Calculated properties

Formula & Case & Theory & Remark & Minimum energy thermochemically required for the reaction at 0 K [eV] \\
\hline
gas-phase dissociative attachment (e + CoCl$_2$(OH$_2$) → H$_2$O + CoCl$_2$⁻) & - & CCSD(T)//ωB97X-D3(BJ) & not checked against measurements & -1.76 \\
dissociation of an isolated SnH$_2$(PH$_3$) molecule into SnH(PH$_3$) and H⁻ upon capture of a free electron & - & r2SCAN-D4//ωB97X-D3(BJ) & not checked against measurements & 1.90 \\
gas-phase dissociative electron attachment e⁻ + Al(iPr)Cl → AlCl⁻ + iPr & - & CCSD(T)//ωB97X-D3(BJ) & not checked against measurements & 0.90 \\
gas-phase dissociative electron attachment e⁻ + Ru(CO)4(CNMe) → Ru(CO)4 + CNMe⁻ (as loosely held pieces) & CNMe: methyl isocyanide & r2SCAN-D4//ωB97X-D3(BJ) & not checked against measurements & 1.84 \\
the gas-phase dissociative ionization e⁻ + AsMe2(iPr) → AsMe(iPr) + CH3⁺ + 2 e⁻ & - & CCSD(T)//ωB97X-D3(BJ) & not checked against measurements & 12.59 \\
gas-phase dissociative electron attachment e⁻ + InMe2(vinyl) → InMe2⁻ + C2H3 & - & ωB97M-V//ωB97X-D3(BJ) & not checked against measurements & 1.87 \\
gas-phase dissociative ionization e⁻ + BMe3 → BMe2⁺ + CH3 + 2 e⁻ & - & B2GP-PLYP-D3(BJ)//ωB97X-D3(BJ) & not checked against measurements & 10.31 \\
reaction TiCl(OH)$_3$(g) + e⁻ → TiCl(OH)$_2$⁺(g) + OH(g) + 2e⁻ & - & PBE0-D3(BJ)//ωB97X-D3(BJ) & not checked against measurements & 12.27 \\
gas-phase ion-pair formation e⁻ + IrMe → Ir⁻ + CH3⁺ + e⁻ & - & B2GP-PLYP-D3(BJ)//ωB97X-D3(BJ) & not checked against measurements & 11.13 \\
gas-phase dissociative electron attachment e⁻ + MoO2Cl(OEt) → MoOCl(OEt) + O⁻ & - & PBE0-D3(BJ)//ωB97X-D3(BJ) & not checked against measurements & 4.75 \\
gas-phase dissociative electron attachment e⁻ + RhCp(NCMe) → RhCp⁻ + MeCN & NCMe: acetonitrile & PBE0-D3(BJ)//ωB97X-D3(BJ) & not checked against measurements & 0.53 \\
gas-phase dissociative attachment (e + MoF(OH) → OH + MoF⁻) & - & ωB97M-V//ωB97X-D3(BJ) & not checked against measurements; a ground state's spin is unsure & 3.29 \\
electron-induced dipolar dissociation of gaseous CH$_3$CCl$_3$ into Cl⁻ and CH$_3$CCl$_2$⁺ & parent molecule: 1,1,1-trichloroethane & ωB97M-V//ωB97X-D3(BJ) & not checked against measurements & 7.13 \\
gas-phase dissociative electron attachment e⁻ + Rh(hfac)(C2H4) → Rh(C2H4) + hfac⁻ & hfac: hexafluoroacetylacetonato & PBE0-D3(BJ)//ωB97X-D3(BJ) & not checked against measurements & -0.28 \\
gas-phase dissociative ionization e⁻ + NiCl2(cod) → NiCl2 + cod⁺ + 2 e⁻ & cod: 1,5-cyclooctadiene & ωB97M-V//ωB97X-D3(BJ) & not checked against measurements & 9.80 \\
gas-phase dissociative ionization e⁻ + PMe2(NHtBu) → PMe(NHtBu)⁺ + CH3 + 2 e⁻ & - & PBE0-D3(BJ)//ωB97X-D3(BJ) & not checked against measurements & 9.07 \\
gas-phase ion-pair formation e⁻ + GeCl3(OiPr) → GeCl3⁻ + OiPr⁺ (rearranged) + e⁻ & - & ωB97M-V//ωB97X-D3(BJ) & not checked against measurements & 5.37 \\
gas-phase dissociative electron attachment e⁻ + InCl(OiPr) → InCl + OiPr⁻ & - & B2GP-PLYP-D3(BJ)//ωB97X-D3(BJ) & not checked against measurements & -0.62 \\
the gas-phase dissociative ionization e⁻ + InCl2I → InClI + Cl⁺ + 2 e⁻ & - & B2GP-PLYP-D3(BJ)//ωB97X-D3(BJ) & not checked against measurements & 16.44 \\
the gas-phase dissociative ionization e⁻ + Rh(hfac)(CO)2 → Rh(hfac)(CO) + CO⁺ + 2 e⁻ & hfac: hexafluoroacetylacetonato & r2SCAN-D4//ωB97X-D3(BJ) & not checked against measurements & 16.33 \\
reaction VI$_3$(g) + e⁻ → VI$_2$⁺(g) + I(g) + 2e⁻ & - & CCSD(T)//ωB97X-D3(BJ) & not checked against measurements; some of this molecule's thresholds have a large triples correction; includes a large, rough spin-orbit shift; spin-contaminated & 10.62 \\
the gas-phase dissociative electron attachment e⁻ + Si(SiH3)Cl2 → SiCl2⁻ + SiH3 & - & ωB97M-V//ωB97X-D3(BJ) & not checked against measurements & 0.33 \\
gas-phase dissociative ionization e⁻ + Hnacnac → CH3NC(CH3)CHC(CH3)NH + CH3⁺ + 2 e⁻ & parent molecule: N,N'-dimethyl-2,4-pentanediimine (enamine) & r2SCAN-D4//ωB97X-D3(BJ) & - & 13.02 \\
gas-phase dissociative ionization e⁻ + Mg(OMe)2 → Mg(OMe)⁺ + OCH3 + 2 e⁻ & - & B2GP-PLYP-D3(BJ)//ωB97X-D3(BJ) & not checked against measurements & 11.43 \\